Simulation summary

At the DFT-r2SCAN level, B on Si's site next to La on Hf's site in HfSiO4 (I41/amd) (charge 0, Cs symmetry, local vibrational mode: the 3rd highest of 3, in a phonon gap) shows a fraction of the mode's kinetic energy on one O atom 1.57 Å from the defect B atom of 0.32, a fraction of the mode's kinetic energy on one O atom 1.50 Å from the defect B atom of 0.26, a kinetic energy distribution (KED) fraction for the B atom in the defect of 0.20, a proportion of the vibrational mode's kinetic energy carried by an O neighbour 1.38 Å away from the B of the defect (greater share of 2 such neighbours) of 0.09 and a fractional contribution to the mode's kinetic energy from the smaller contributor of 2 oxygen atoms 1.38 Å from the defect's boron of 0.09.
According to r2SCAN+rVV10, a 6-atom Zn cluster on bare β-Si3N4(0001) (adsorption only, no surface reaction) (remark: this method missed its lab check; the surface is metastable, as it has a lower form; the flat form isn't level) has an E_upright/heaped − E_flat of 0.95 eV.
At the DFT (LDA) level, Pca2₁ ZrO2 with 6.25% La on cation sites, compensated by vacancies on 1.56% of O sites (lattice-matched to the polar phase's (111) plane under -2% biaxial strain, own minimum-energy orientation, cation disorder from a single Zr30La2O63 SQS) (remark: not checked against measurements) shows a minimum pseudocubic lattice parameter of 5.029 Å, a b_pc (a_pc ≤ b_pc ≤ c_pc) of 5.061 Å and a longest pseudocubic lattice parameter of 5.193 Å.
According to DFT-HSE06, a defect pair of an O vacancy defect and a Zr vacancy defect (Vac_O–Vac_Zr) in HfZrO4 (Pc) (O site, CN = 2 Hf + 2 Zr, ⟨d⟩ = 2.19 Å, M = 0 μB (q = +2) and 1 μB (q = +1), metastable geometry for q = +1) (remark: a lower electronic state was found; one vibration describes it poorly; such values missed their lab check) has a S_HR in charge state +2, from the geometry of charge state +1 of 31, an effective phonon energy at charge +2, +2/+1 configuration coordinate of 80 meV and an effective phonon energy at charge +1, +2/+1 configuration coordinate of 32 meV.
According to LAK on r2SCAN geometries, an O atom (bonded to 1 In and 2 Ga; 3.58 Å from the defect) at an O vacancy holding one H (charge -1; as H on metal; the missing O was bonded to 1 In and 2 Ga; nearest metals Ga at 1.7 Å, Ga at 1.8 Å, In at 2.4 Å, Zn at 2.8 Å and Zn at 3.2 Å) in amorphous form of InGaZnO4 (remark: such values missed their lab check; a learned potential made the glass; metals trap two of the electrons, and in HSE06 such forms are almost never as stable as charge +1) has an electric quadrupole coupling constant C_Q of the O-17 nucleus of 5.64 MHz.
At the DFT-r2SCAN level, an O atom (bonded to 2 Ga and 1 Zn; 3.79 Å from the defect) at interstitial H (charge -1; as H on metal; nearest metals Zn at 1.7 Å, Ga at 1.9 Å, Zn at 2.1 Å, Ga at 2.4 Å and Zn at 2.9 Å) in amorphous 1:3:6 indium-gallium-zinc oxide (remark: such values missed their lab check; a learned potential made the glass; usually not the lowest form at this charge) shows an electric quadrupole coupling constant C_Q of the O-17 nucleus of 4.72 MHz and a η_Q of 0.60.
At the rev-vdW-DF2 level, Sc substituting for one Cu atom at a depth of 2.5 Å in Cu(110) (remark: this method missed its lab check on pure metals) shows a substitution energy of Sc for Cu relative to bulk Sc and bulk Cu of -0.47 eV and a segregation energy ΔE_seg referenced to a like site 3.7 Å beneath the surface (negative values favour this site) of -0.28 eV.
According to DFT-HSE06, interstitial K in In4AsP3 (P-43m) (an ordered alloy) (remark: a lower state may be missing; this method missed its lab check) has a highest stable charge state of 1 e and a lowest value of q among the stable charge states of 0.00 e.
At the DFT-PBEsol level, Ta diffusion in bulk Ir (remark: the same calculation in r2SCAN missed its lab check) shows a Q = E_f + E_m (E_f = 0 if no defect must form) of 4.73 eV.
At the PBE0-D3(BJ)//ωB97X-D3(BJ) level, the gas-phase ion-pair formation e⁻ + SbH2(NHtBu) → SbH(NHtBu)⁺ + H⁻ + e⁻ (remark: not checked against measurements) shows a 0 K thermochemical limit for the reaction of 8.67 eV.
At the r2SCAN-D4//ωB97X-D3(BJ) level, Nb(CH3)3Cl2 + N2H4 → Nb(NH2NH)(CH3)3Cl + HCl (gas-phase protonolysis) (remark: the same calculation in ωB97M-V missed its lab check on activation energies; a lower saddle may exist; a far lower saddle may exist) shows a Δ‡H at 298 K (singlet PES, referenced to separated reactants) of 17.1 kJ mol⁻¹.
According to PBEsol on HSE06 geometries, a Zn dopant on a Ti site (Zn_Ti) in antiferrodistortive SrTiO3 (charge -1, spin 1/2, about C1 symmetry, nucleus: O with 2 Ti at 1.98 to 2.10 Å and 3 Sr at 2.70 to 2.80 Å, 2.34 Å from the atom with the most spin) (remark: this charge is never the stable one; some of the distortion may be the host's own) has an a_iso(¹⁷O) of -27.1 MHz, an anisotropic part b of the ¹⁷O hyperfine interaction (A∥ = a_iso + 2b) of -53.4 MHz, a ¹⁷O NQCC of -5.23 MHz and a ∫(ρ↑ − ρ↓) dV over the atom's Voronoi cell of 0.353 electrons.
According to DFT-PBEsol, the band of the antisymmetric deformation of CH3 bonded to O (4 modes per cell) at the reacting site after the step O-Hf(OMe)3* + H2S → O-Hf(OMe)2(SH)* + MeOH (earlier: Hf(OMe)4 monomer binds at O-H and loses OMe as MeOH) on OH-terminated α-cristobalite SiO2(101) with 4.9 single Si-OH groups per nm² (simulation cell of 1.6 nm²) (remark: not checked against measurements; the product may have lower forms; rough, from few k-points) has a sum of the two in-plane components of the infrared intensity per cell of 19 km/mol.
According to DFT-PBEsol, a 3-atom Sb cluster on bare RuO2(110) (lowest heaped or upright form) (remark: the slab's magnetism may be an artefact) has a closest Sb···Sb contact within the cluster of 2.73 Å, a shortest bond length to surface O of 2.11 Å, a total Bader charge of the cluster of 1.10 e, a Hirshfeld net spin population N↑ − N↓ of the cluster of 0.0 μB and a cluster–support adhesion energy, E_adh (gas-phase cluster fixed in the adsorbed geometry as reference, positive for binding) of 3.20 eV.
According to harmonic transition-state theory on RPBE//rev-vdW-DF2, C2H2* → 2 CH* over Al–Co-terminated CoAl(110) bearing 4.4 CO per nm² (A = 0.91 nm²) (remark: any barrier to entering the layer is left out) has a decadic logarithm of the reactive sticking coefficient at 300 °C in the absence of blocking by the layer of -1.6.
At the DFT-r2SCAN level, ZnTe (space group F-43m) doped with 5.6×10²⁰ cm⁻³ Na occupying 3.12% of the Zn sublattice (periodically repeated neutral impurity, at the pure host's r2SCAN+rVV10 lattice constants, SOC not included) (remark: not checked against measurements) shows a L-valley energy relative to the conduction band minimum in the undoped host of 0.355 eV and a doping-induced shift of the L valley relative to the conduction band edge of 0.005 eV.
At the PBEsol on HSE06 geometries level, an Os dopant on a Ga site (Os_Ga) in alpha-GaN (charge +3, spin 1, about C3v symmetry, nucleus: Ga with 4 N at 1.93 to 2.00 Å, 5.18 Å from the atom with the most spin) shows a C_Q(⁶⁹Ga) of 16.3 MHz and a ∫(ρ↑ − ρ↓) dV over the atom's Voronoi cell of 0.000 electrons.
At the DFT-HSE06 level, tetragonal P42/nmc Hf0.5Zr0.5O2 with Ge and Ce substituting 3.12% and 3.12% of the cations, respectively (fully relaxed Hf15Zr15GeCeO64 supercell, one special quasi-random structure) (remark: not checked against measurements) shows a computed band gap (counting any defect levels) of 4.3 eV.
According to rev-vdW-DF2, an ordered monolayer of the phosphonic acid C18H39O3P (R-PO(OH)2 → RPO3* + H2, R = octadecyl) on pristine (111) facet of Au (3.43 × 10¹⁴ molecules/cm², 1 per cell) (remark: without the herringbone reconstruction) has a n(gauche) for the tail bonds of 0 per cell, a number of adsorbate–surface bonds averaged over the molecules of 3 per molecule and an average distance from the adsorbate's O to the surface Au atoms it is bonded to of 2.17 Å.
At the HSE06-D3(BJ)//r2SCAN+rVV10 level, the reaction O-H* + Fe(iPr-amd)2 → O-Fe(iPr-amd)* + HiPr-amd (first ligand exchange; iPr-amd = N,N'-diisopropylacetamidinato) on (0001)-oriented α-Al2O3 with a hydroxylated surface, 15.3 bridge-bonded OH per nm² (surface supercell of 1.37 nm²) (remark: not checked against measurements) shows an adsorption energy prior to reaction, negative for binding of -1.52 eV, a reaction energy after desorption of the gaseous product, relative to the separated reactants of -0.62 eV, a reaction energy ΔE, separated reactants → separated products, at the most favorable site found of -0.97 eV, a ΔE_rxn from the separated reactants to the adsorbed products, prior to desorption of -1.60 eV and a desorption energy of the volatile product of 0.97 eV.
At the TASK level, a Si vacancy near the interface of SiO2 on Si(111) (4.7 Å into the Si from interface 2, at a site bonded to 4 Si) (remark: one site in one model; a nearby site is lower; a lower state of another sort isn't counted; includes a wider rearrangement of the stack; its rebonding leaves an atom further out short of a bond; not converged with the cell's size; the same calculation in HSE06 missed its lab check) shows a U_eff (q = +1) of 0.40 eV.
According to DLPNO-CCSD(T)/CBS//B3LYP-D4 plus ωB97M-V/SMD solvation, silicon–hydrogen bond cleavage by the HF2⁻ ion in water for silicon modeled as a Si(SiH3)3-H cluster (+1 explicit H2O, [etchant] = 1 M, associative route) (remark: this method missed its lab check; no saddle was found, so a constrained structure stands in for it; with so few waters the separated reactants lie too high, so the etchant seems too reactive) has a ΔG‡ of TS2 (Si–H scission with H transfer, 25 °C) measured from the separated reactants of 102.3 kJ mol⁻¹.
At the DFT-r2SCAN level, a defect pair of a Ge dopant on a Ga site and a Zn dopant on a Ga site (Ge_Ga–Zn_Ga) in beta-Ga2O3 (most favourable atomic arrangement for each defect charge) (remark: the pair may not be bound; the supercell may bias an open shell's anisotropy; not checked against measurements) shows a change in formation energy per unit tensile biaxial strain in the (001) plane for charge state +2 with the Fermi level at the valence band maximum of -78 meV/% and a dE_f/dε (uniaxial stress ∥ [100], tensile ε > 0, q = +2, E_F = E_VBM) of -30 meV/%.
According to DD-PBE0 on HSE06 geometries, a defect pair of a N dopant on an O site and an Y dopant on a Zr site (N_O–Y_Zr) in monoclinic ZrO2 (charge +3, spin 1/2, on the O site with 3 Zr at a mean 2.09 Å, about C1 symmetry, nucleus: Y with 6 O at 2.16 to 2.35 Å, part of the defect, 3.63 Å from the atom with the most spin) has a ∫(ρ↑ − ρ↓) dV over the atom's Voronoi cell of 0.001 electrons.
At the HSE06 ΔSCF on r2SCAN+rVV10 geometries level, a C atom (bonded to 3 H and Al) of intact adsorbed AlMeCl2 on Si(100)-(2×1) with every dimer capped by one OH and one H, the OH groups aligned on one side of the row (surface coverage 0.85 nm⁻²) (remark: its lab check passed, but had no case like this; the surface is metastable, as it has a lower form) shows a C 1s core ionization energy (relative to the vacuum level of the surface with no adsorbate, calibrated using one experimental peak) of 288.27 eV.
According to DFT-r2SCAN, Bi migration by the vacancy mechanism in Ti2AlC (P63/mmc) (on Al's site, paired with a vacancy of Al) has a net atomic charge of Bi from Bader analysis, lowest-energy state of -1.25 e, a magnetic moment of the bismuth atom in the minimum-energy configuration of 0 μB, a ΔV_rel (ground state) of 5.9 Å^3, a shortest Bi-Ti distance in the lowest-energy state of 2.85 Å and a shortest Bi-Al distance in the lowest-energy state of 3.17 Å.
At the HSE06 (partly with r2SCAN force constants) + T-matrix and Boltzmann transport level, a W dopant on an In site (W_In) in cubic InP (F-43m) (neutral charge state, 1 unpaired electron, defect concentration 1 × 10²⁰ cm⁻³) (remark: the same calculation in r2SCAN missed its lab check; leaves out scattering by the defect's spin or reorientation; from a small supercell, whose images affect the defect strongly) shows a defect contribution to the mean phonon scattering rate at 0.5 THz of 0.031 ns⁻¹, a defect contribution to the mean phonon scattering rate at 1 THz of 0.59 ns⁻¹, a defect contribution to the mean phonon scattering rate at 1.5 THz of 13 ns⁻¹, a defect contribution to the mean phonon scattering rate at 2 THz of 50 ns⁻¹ and a defect contribution to the mean phonon scattering rate at 3 THz of 39 ns⁻¹.
At the optB88-vdW//rev-vdW-DF2 level, SiH3SiHSiH3 adsorbed on the Ni/Si-terminated (111) surface of NiSi precovered with 1.9 dmap per nm² (1.54 nm² cell, dmap: 1-dimethylamino-2-propoxide) (remark: the same calculation in rev-vdW-DF2 missed its lab check on clean surfaces; the layer has a lower arrangement that the search missed) shows an E_f (vs. SiH4(g), H2(g)) of -0.90 eV.
At the DFT-HSE06 level, interstitial Ti (Ti_i) in cristobalite-like GeSe2 (I-42d) (chemical potentials referenced to the elemental phases) (remark: a lower state may be missing; a hybrid suits this metal reservoir poorly; not checked against measurements) shows a defect formation energy of the -3 charge state for E_F at the valence band edge of 5.62 eV.
According to r2SCAN on r2SCAN+rVV10 geometries, a slab model of the monoclinic ZrO2 (111) surface (P21/c, free-standing, 6 cation layers) (clean surfaces, 2 Al substituting for Zr and 1 O vacancy per 49 Å² cell, dopants in the subsurface (second) cation layer) (remark: not checked against measurements) has an Al solution energy referenced to α-Al2O3 and m-ZrO2 of 1.045 eV per Al and a Δ(E_vac,near − E_vac,far) on doping (faces near to and far from the dopants) of -0.16 eV.
At the DFT-PBEsol level, the band of the symmetric Ru-F stretch of F bonded to three Ru (one mode per cell) at the reacting site after the step WF6 → WF5* + F* on pristine Ru(0001) slab (simulation cell of 1.0 nm²) (remark: such values missed their lab check in r2SCAN+rVV10; the product may have lower forms) shows a harmonic frequency ω of 388 1/cm.
According to r2SCAN ΔSCF, an O atom (bonded to 2 Ta at 1.87 to 1.92 Å with an angle of 157°; 3.4 Å from the defect's centre; 5.2 Å into the amorphous Ta2O5 from the electrode's outer plane) at N on O's site (2.0 Å into the amorphous Ta2O5 from the electrode's outer plane) in a stack of amorphous Ta2O5 film with TiN(001) top and bottom electrodes and 5.2 × 10¹⁴ cm⁻² of extra oxygen (remark: atoms' shifts narrowly missed their lab check; one small model of the interface) has an O 1s binding energy shift with respect to the same atom without the defect of -0.25 eV.